Task: estimate the G0W0@r²SCAN, before the exciton result for pyrochlore potassium metatantalate.
Answer: calculated G0W0 band gap without excitonic effects 5.17 eV